| Crystal | Space group | Case | Functional | Remark | Result |
|---|---|---|---|---|---|
| the reaction ZrCp2Cl2* + Al(CH3)2* → ZrCp2Cl* + Al(CH3)2Cl* on Al-terminated D023-ZrAl3(110) | - | - | r²SCAN+rVV10//rev-vdW-DF2 | the same calculation in rev-vdW-DF2 missed its lab check; only an estimate, as no saddle converged | barrier height from the separately adsorbed reactants 0.49 eV |
| the reaction AlH(CH3)2* → Al(CH3)2* + H* on Al-terminated γ-TiAl(110) precovered with 7.3 Br per nm² | - | 1.37 nm² cell | rev-vdW-DF2 | the layer has a lower arrangement that the search missed; the barrier may be too high, as the path starts above the reactants' lowest state; the saddle has no imaginary mode on a rigid slab; the surface itself rearranges; may include a further rebuilding of the surface | Al-H bond length in the transition state (breaking bond) 2.06 angstrom; net adsorbate charge at the transition state from Bader analysis 0.05 e; zero-point energy contribution to the forward activation barrier -0.08 eV |
| atomic F surface species on the Al-terminated (100) face of NiAl | - | - | detailed balance with unit sticking on optB88-vdW//rev-vdW-DF2 | the same calculation in rev-vdW-DF2 missed its lab check on binding energies | log10 k_des (s⁻¹) at 200 °C -49.8; log10 k_des (s⁻¹) at 300 °C -38.6; log10 k_des (s⁻¹) at 400 °C -30.8 |
| SiO2 on Si3N4 | - | N atom (bonded to 4 Si at 1.84 to 2.01 Å; 4.4 Å from the defect's centre; 5.3 Å into the amorphous Si3N4 from the other interface) at an N vacancy (charge +1; 6.2 Å into the amorphous Si3N4 from the interface) in a stack | HSE06 ΔSCF | atoms' shifts narrowly missed their lab check; one small model of the interface | N 1s CLS vs. the same atom with the defect absent 1.74 eV |
| transition state for O diffusion into Co/Si-terminated CoSi(100) | - | O overlayer of 5.1 nm⁻² (4/cell), least-bound adatom between its lowest-energy sites at depth ≤ 2.15 Å and at 2.15–4.3 Å, the rest remaining on the surface | rev-vdW-DF2 | magnetic, but relaxed without spin | maximum displacement d_max of any host atom in response to all O in the supercell 0.71 angstrom; lattice distortion energy of the host per cell, induced by all O atoms together 2.95 eV |
| 4H-SiC | - | Mg_Si–Al_Si pair, lowest-energy structure taken separately for each charge | DD-r²SCAN | the spin is unsure; not checked against measurements | lowest principal elastic dipole moment at charge 0 (positive sign: defect expands the lattice) 14.4 eV; median of the three elastic dipole tensor eigenvalues for the defect with charge 0 (positive when the crystal tends to expand) 15.9 eV; maximum eigenvalue of the elastic dipole tensor Pij for q = 0 (positive = expansive) 18.3 eV |
| monoclinic Ga2O3 | - | point defect Te_O, charge +1, spin 1/2, on the O site with 3 Ga at a mean 1.91 Å, about Cs symmetry, nucleus: Te with 4 Ga at 2.51 to 3.11 Å and 2 O at 2.74 Å, part of the defect and with the most spin | PBEsol on HSE06 geometries | this charge is never the stable one | site spin magnetisation (Voronoi-cell integration) 0.481 electrons |
| bare wurtzite ZnO(10-10) | - | ordered monolayer of the phosphonic acid C6H6F9O3P (R-PO(OH)2 → RPO3H* + H*, R = 1H,1H,2H,2H-perfluorohexyl, H* on a surface anion) | r²SCAN+rVV10 on rev-vdW-DF2 geometries | this kind of calculation missed its lab check | surface coverage that minimizes the energy per molecule (out of 1.99, 2.39 and 2.98) 1.99 molecules/nm² |
| slab of Al0.25Ga0.75N with Si3N4-covered polar faces | - | N atom (bonded to 3 Si at 1.66 to 1.76 Å; 5.3 Å from the defect's centre; 5.4 Å into the amorphous Si3N4 from the interface at the metal face (0001) of Al0.25Ga0.75N) at an N vacancy (charge -1; 3.7 Å into the amorphous Si3N4 from the interface at the N face (000-1) of Al0.25Ga0.75N) in a stack | HSE06 hybrid DFT | one small model of the interface | IAO atomic charge of nitrogen in the electronic ground state -1.11 e |
| clausthalite (PbSe) | - | point defect Pt_Pb, using elemental reference phases for the atomic chemical potentials | HSE06 hybrid DFT | a lower state may be missing; a hybrid suits this metal reservoir poorly; not checked against measurements | energy of formation for net charge +2 with the electron chemical potential at the VBM 1.46 eV |
| aqueous-phase hydrolysis of the In-As linkage by water in the In(OH)2(H2O)-AsH2 cluster representing InAs | - | hydrolytic cleavage in neat water with 2 additional explicit waters | PBE0-D3(BJ)/SMD//B3LYP-D4 | this method missed its lab check; includes the metal's uptake of water; the metal may hold too few waters | ΔG(separated reactants → reactant complex) at 25 °C -13.2 kJ mol⁻¹; free energy of the first TS referenced to the isolated reactants, 3 H transferred, T = 25 °C 83.5 kJ mol⁻¹; free energy of the intermediate with respect to the isolated reactants at 25 °C (bond unbroken, no new group on the metal center except water) 49.6 kJ mol⁻¹; Gibbs free energy change ΔG on going from the separated reactants to the second TS (In–As scission) at 25 °C 62.8 kJ mol⁻¹; ΔGPC relative to isolated reactants (T = 25 °C) 55.7 kJ mol⁻¹ |
| saturated GaAs(110) with one Ga–OH bond per topmost Ga and one As–H bond per topmost As | - | band of the O-H stretch of OH bonded to Ga (the lower in wavenumber of 2 such; one mode per cell) at the reacting site after the step O-H* + SiMe3(NMe2) → O-SiMe3* + HNMe2, supercell cross-section 1.4 nm² | rev-vdW-DF2 | the product may have lower forms | harmonic normal-mode frequency 3592 1/cm |
| ordered Hf0.5Zr0.5O2 | Pc | V_Zr–W_Hf pair, polar orthorhombic phase, Hf and Zr in alternate (001) planes, charge -1, spin 1/2, about C1 symmetry, nucleus: O with 2 Hf at 2.16 to 2.29 Å, 2 Zr at 2.18 to 2.27 Å and 1 O at 2.22 Å, 2.22 Å from the atom with the most spin | HSE06 hybrid DFT | this charge is never the stable one | ¹⁷O A_iso -50.4 MHz; uniaxial hyperfine constant b of the oxygen-17 nucleus (A∥ = a + 2b) -27.6 MHz; eQV_zz/h at the ¹⁷O nucleus -2.27 MHz; EFG asymmetry parameter η 0.58; site spin magnetisation (Voronoi-cell integration) 0.162 electrons; net s-electron spin within the atom's projector augmented-wave sphere 0.007 electrons |
| cubic Y2O3 | - | Y-site vanadium, charge -1, spin 3/2, on the Y site with 6 O at a mean 2.28 Å, about S6 symmetry, nucleus: O with 3 Y at 2.22 to 2.28 Å and 1 V at 2.27 Å, 2.27 Å from the atom with the most spin, mean of 6 alike | HSE06 hybrid DFT | - | principal component of A(¹⁷O) with the smallest absolute value 0.32 MHz; ¹⁷O A-tensor eigenvalue of intermediate magnitude 0.77 MHz; largest-magnitude principal value of the ¹⁷O hyperfine tensor 2.61 MHz; core-polarisation term of the isotropic ¹⁷O HFCC 0.29 MHz |
| gas-phase dissociation CrO2Et2 → CrO2Et + C2H5 | - | - | PBE0-D3(BJ)//ωB97X-D3(BJ) | not checked against measurements; the double hybrid and the other functionals disagree | bond strength (BDE, 0 K) 1.76 eV |
| diamond-cubic Ge | - | C_Ge–C_Ge pair, overall spin moment 0 μB when the defect charge is -2, 1 μB when it is -3, metastable arrangement when it is -2 | HSE06 + one-dimensional multiphonon theory | the pair isn't bound at some charges; such values missed their lab check badly, and real capture can be far faster | electron capture cross section by direct multiphonon emission at 300 K for the defect in charge state -2 1.6e-16 cm²; electron capture cross section by direct multiphonon emission at 150 K for the defect in charge state -2 8.2e-17 cm²; electron capture cross section by direct multiphonon emission at 450 K for the defect in charge state -2 1.9e-16 cm²; electron capture coefficient Cn at 300 K by direct multiphonon capture, initial charge state -2 4e-09 cm³/s; Ea of the electron capture cross section around 300 K, defect initially in charge state -2 0.02 eV |
| amorphous 1:1:2 indium-gallium-zinc oxide | - | Ga atom (neighbours O at 1.83, 1.83, 1.86 and 1.88 Å; nearest metal In at 3.18 Å; 7.27 Å from the defect) at an O vacancy (charge +1; the missing O was bonded to 2 Ga and 1 Zn; nearest metals Ga at 1.9 Å, Zn at 2.3 Å, Ga at 2.4 Å, Zn at 3.1 Å and Ga at 3.5 Å) | LAK on r²SCAN geometries | not checked against measurements; a learned potential made the glass; the isotropic part lacks core polarization; this form is never the stable one in HSE06 | ⁶⁹Ga isotropic hyperfine coupling constant 113 MHz; principal ⁶⁹Ga hyperfine coupling constant of smallest magnitude 107 MHz; intermediate-magnitude ⁶⁹Ga A-tensor principal component 107 MHz; ⁶⁹Ga HFC tensor principal value of greatest magnitude 124 MHz |
| alpha-Al2O3 | R-3c | Zn_Al–N_O pair, charge +1, spin 1/2, about C1 symmetry, nucleus: Zn with 4 O at 1.84 to 2.01 Å and 1 N at 2.22 Å, part of the defect, 2.22 Å from the atom with the most spin | DD-PBE0 on HSE06 geometries | this charge is never the stable one; the isotropic part lacks core polarization | isotropic part of the zinc-67 hyperfine coupling -17.0 MHz; ⁶⁷Zn anisotropic hyperfine constant b (A∥ = a + 2b) -2.64 MHz |
| monoclinic HfO2 | - | Cu_i–La_Hf pair, charge +1, spin 1/2, about C1 symmetry, nucleus: O with 1 Cu at 1.91 Å, 2 Hf at 2.06 to 2.17 Å and 1 La at 2.34 Å, 1.91 Å from the atom with the most spin | DD-PBE0 on HSE06 geometries | - | ¹⁷O A_iso -38.7 MHz; uniaxial hyperfine constant b of the oxygen-17 nucleus (A∥ = a + 2b) -16.1 MHz; eQV_zz/h at the ¹⁷O nucleus -4.15 MHz; site spin magnetisation (Voronoi-cell integration) 0.089 electrons |
| an As dangling bond (backed by three Ga) with added OH near the interface of HfO2 on GaAs(110) | - | 1.1 Å into the GaAs from interface 2, the lower (110) face of GaAs against HfO2 | HSE06 hybrid DFT | one site in one model; a lower structure may be missing; the passivant doesn't stay bonded at the defect; the defect moves or rebonds away from this site; its depth differs with its charge; this method missed its lab check | -1/-2 CTL relative to the GaAs VBM 0.28 eV |
| single Nb adatom at a close-packed step of Ag(100) | - | - | transition-state theory on PBEsol with r²SCAN+rVV10's prefactor | the same calculation in r2SCAN+rVV10 missed its lab check on barriers; the adatom is metastable, as it's lower once it enters or rearranges the surface; the prefactor is assumed, and may be tenfold off | interlayer mass-transport rate per path, exchange mechanism, downward, at 25 °C 1.2e+07 s⁻¹; interlayer mass-transport rate per path, exchange mechanism, downward, at 100 °C 1.5e+08 s⁻¹; interlayer mass-transport rate per path, exchange mechanism, downward, at 250 °C 2.5e+09 s⁻¹; interlayer mass-transport rate per path, exchange mechanism, downward, at 400 °C 1.2e+10 s⁻¹ |
| amorphous gallium zinc oxide with an atomic Ga:Zn ratio of 5:1 | - | Ga atom (bonded to 4 O; to 5 O without the defect; 2.64 Å from the defect) at an O vacancy holding two H (charge +2; as one H on metal and a hydroxyl; the missing O was bonded to 3 Ga; nearest metals Ga at 1.6 Å, Ga at 2.6 Å, Ga at 3.0 Å, Ga at 3.3 Å and Ga at 3.3 Å) | r2SCAN meta-GGA | not checked against measurements; a learned potential made the glass; without the cell's charged background, about 0.2 eV higher per unit of positive charge; with the core hole its sign may differ | Ga 1s binding energy shift in the initial-state approximation, relative to the Ga mean in the pristine film -0.10 eV; initial-state ΔBE(Ga 1s) vs. the same atom without the defect 0.36 eV |
| Ru(CH2CHCHCH2)(PhEt) adsorbed on Ru(0001) precovered with 7.5 CO per nm² | - | 1.59 nm² cell, PhEt: ethylbenzene | rev-vdW-DF2 | an adsorbate's ring lies on the surface, and has nearly left its metal; an adsorbed state may be short-lived | adsorbate net charge from Bader charge analysis 0.25 e; work function shift upon adsorption -1.01 eV; maximum harmonic vibrational wavenumber of the adsorbate 3157 1/cm |
| a-SiO2 surface model carrying 1.4 free OH per square nanometre | - | one impact of a neutral 50 eV Ar atom, θ = 75°, impact parameters 1.09 Å to O at 0.7 Å below the top and 0.87 Å to Si at 1.7 Å below the top, T = 0 K, depth z positive into the slab from the highest host atom, z < 0 above it | r²SCAN molecular dynamics | the total energy wasn't well conserved; one trajectory, not a mean; a learned potential made the glass | net potential-energy increase ΔEp after 25.9 fs -0.01 eV; net potential-energy increase ΔEp after 30.1 fs 0.06 eV; net potential-energy increase ΔEp after 55.2 fs -0.03 eV; net potential-energy increase ΔEp after 80.3 fs -0.06 eV; net potential-energy increase ΔEp after 102.3 fs 18.95 eV; net potential-energy increase ΔEp after 139 fs 14.82 eV |